Calculated properties

FeNaS2 (space group Cm) by r2SCAN -> formation energy -0.87 eV/atom
Pt4Se3Br2 (space group I-4m2) by r2SCAN+rVV10 -> formation energy -0.33 eV/atom
KH2PO4 (space group Fdd2) by PBE -> formation energy -1.83 eV/atom [measured: KH2PO4 (I-42d): formation enthalpy = -362.7 kcal/mol (298 K)]
GdInO3 (space group P63cm) by r2SCAN -> formation energy -2.79 eV/atom